Computed values

ST12 Ge, +3.38% shear strain between [110] and [001] by HSE06 → calculated band gap 0.88 eV